Computed values

1. otherwise H-passivated Si(001)-2×1 surface, reaction SiCl4(g) → SiCl3* + Cl* (dissociative adsorption) at neighbouring atoms of two dimers in one row (bare Ge and bare Ge), 2.36 nm² cell: r2SCAN+rVV10 (remark: this method missed its lab check on barriers; a barrierless path may exist) activation barrier (from the adsorbed state) 0.39 eV, transition-state energy (relative to the separated reactants) 0.04 eV, reverse barrier 2.00 eV, overall barrier (largest rise from any state to a later one) 0.39 eV
2. clean Si(001)-(2×1), reaction AsH2C(CH3)3(g) → AsHC(CH3)3* + H* (dissociative adsorption) at the two atoms of one dimer (bare Si and bare Si), 2.36 nm² cell: RPBE//r2SCAN+rVV10 (remark: r2SCAN+rVV10 missed its lab check on barriers) activation barrier (from the adsorbed state) 0.56 eV, transition-state energy (relative to the separated reactants) -0.07 eV, reverse barrier 1.42 eV
3. (0001) surface of β-Si3N4 terminated by F (6.0 nm⁻²) and NH (6.0 nm⁻²), etch step (*N)2(*NH)SiF + H2O(g) → (*N)2SiF(OH)···*NH2 (H2O adding across the Si-N back bond (to *NH)), 1.50 nm² cell: HSE06-D3(BJ)//r2SCAN+rVV10 (remark: r2SCAN+rVV10 missed its lab check on barriers) activation barrier (from the adsorbed state) 1.71 eV, transition-state energy (relative to the separated reactants) 1.32 eV, reverse barrier 0.65 eV
4. Mo(110) + (2×1)-O(3-fold hollow) at θ = 1/2, reaction SiMe3(NMe2) → C5H14NSi* + H* (by C-H scission, on the surface's metal atoms; SiMe3(NMe2) = (dimethylamino)trimethylsilane), 1.12 nm² cell: rev-vdW-DF2//r2SCAN+rVV10 (remark: r2SCAN+rVV10 missed its lab check on barriers) activation barrier (from the adsorbed state) 0.33 eV, transition-state energy (relative to the separated reactants) -0.40 eV
5. α-cristobalite SiO2(101) with 4.9 single silanols per nm², etch step (*O)3Si(CH3) + HCl(g) → (*O)2SiCl(CH3) + *OH (HCl breaking the Si-O back bond), 1.63 nm² cell: r2SCAN+rVV10 (remark: this method missed its lab check on barriers) activation barrier (from the adsorbed state) 1.77 eV, transition-state energy (relative to the separated reactants) 1.30 eV, reverse barrier 1.18 eV
6. amorphous MoO3 with 4.1 OH/nm² (model of the native oxide on Mo), reaction Ru(dmpd)2 → C14H21Ru* + H* (by C-H scission; Ru(dmpd)2 = bis(2,4-dimethylpentadienyl)ruthenium), 1.46 nm² cell: rev-vdW-DF2//r2SCAN+rVV10 (remark: r2SCAN+rVV10 missed its lab check on barriers; a structure isn't fully relaxed; from a constrained structure, not a true saddle; includes a surface proton's move; its electronic state is in doubt; one patch of a glass that a learned potential made) activation barrier (from the adsorbed state) 1.62 eV
7. bare amorphous HfO2 substrate, reaction HfCl4 → HfCl3* + Cl*, 1.19 nm² cell: HSE06-D3(BJ)//r2SCAN+rVV10 (remark: r2SCAN+rVV10 missed its lab check on barriers; an unconfirmed saddle; one patch of a glass that a learned potential made; other bonds change too; the adsorbed molecule has a nearly broken bond) activation barrier (from the adsorbed state) 0.04 eV
8. otherwise Cl-covered Ge(001)-2×1, reaction GaCl3(g) → GaCl2* + Cl* (dissociative adsorption) at the two atoms of one dimer (bare Ge and bare Ge), 2.56 nm² cell: rev-vdW-DF2//r2SCAN+rVV10 (remark: r2SCAN+rVV10 missed its lab check on barriers; a higher saddle may lie on the way; a lower path may exist; the saddle covers only a later part of the step) activation barrier (from the start of the path) 0.02 eV, transition-state energy (relative to the separated reactants) -1.28 eV, reverse barrier 0.09 eV
9. amorphous Al2O3 film surface with an areal OH density of 7.2/nm², reaction Mo(C6H6)2 → Mo(C6H6)* + C6H6, 1.11 nm² cell: optB88-vdW//r2SCAN+rVV10 (remark: r2SCAN+rVV10 missed its lab check on barriers; a higher saddle may lie on the way; a lower path may exist; one patch of a glass that a learned potential made; the slab has a lower form) activation barrier (from the adsorbed state) 1.66 eV
10. otherwise clean In0.25Ga0.75N(10-10) surface, reaction Mg(C5H5)2(g) + NH2* → NH(MgC5H5)* + C5H6(g) (exchange with a surface group; the two bonds swap partners) at a surface Ga atom, a neighbouring N bears H, 1.39 nm² cell: ωB97M-V//r2SCAN+rVV10 (remark: not checked against measurements; a higher saddle may lie on the way; a lower path may exist; crowded by its periodic images; one random arrangement of the alloy; the saddle covers only a later part of the step) activation barrier (from the start of the path) 1.84 eV, transition-state energy (relative to the separated reactants) -1.01 eV, reverse barrier (from the adsorbed products) 0.52 eV
11. β-ZrF4(-111), ligand transfer F* + Hacac → acac* + HF, which hands acac to a top Zr atom (originally bonded to 6 F), 1.80 nm² cell: rev-vdW-DF2//r2SCAN+rVV10 (remark: r2SCAN+rVV10 missed its lab check on barriers; a higher saddle may lie on the way; the barrier may be largely the molecule's release from another site) activation barrier (from the adsorbed state) 0.99 eV, transition-state energy (relative to the separated reactants) -0.30 eV, reverse barrier (from the adsorbed products) 0.05 eV, overall barrier (largest rise from any state to a later one, desorption included) 1.04 eV
12. bare TiN(100), reaction Mo(PhEt)2 → Mo(PhEt)* + PhEt* (Mo(PhEt)2 = bis(ethylbenzene)molybdenum) at a full inhibitor layer of pyridine (bound by pyridine → C5H4N* + ½ H2; 4.5 per nm²), 1.78 nm² cell: optB88-vdW//r2SCAN+rVV10 (remark: not checked against measurements; from a constrained structure, not a true saddle; its electronic state is in doubt) activation barrier (from the adsorbed state) 8.63 eV
13. amorphous-phase MgSiO3, reaction Si-O + HF → Si-F + H-O of one molecule with one Si-O bond, at the bond with the lowest transition state found: r2SCAN+rVV10 (remark: barely checked against measurements; a learned potential made the glass; probably about 0.2 eV too low, to judge by coupled cluster on molecules; the search is unsure in glasses with a metal; the molecule may have easier ways to react; the attacked bond doesn't fully break; includes the molecule's move from another atom, where it may react more easily) activation barrier (from the molecule's lowest state beside the bond) 0.79 eV